First-principles data

1. WMo₃SSe₇ in Pm, antimony dopant on a molybdenum site (site 1 of 3), 1/12 substitution: rVV10 (remark: doubtful) substitution energy 4.20 eV
2. A15 Nb₃Ir, lutetium dopant on a niobium site, 1/24 substitution: r2SCAN+SOC (remark: doubtful) substitution energy 0.68 eV
3. Ag₂Cu₃ in P4/nmm, cadmium dopant on a silver site (13-fold site), 1/16 substitution: rVV10 (remark: doubtful: it includes the strain energy of another functional's geometry) substitution energy -0.19 eV
4. KGaSb4 in Pnma, Zn substituting for Ga, 1 in 8: HSE06 substitution energy 0.87 eV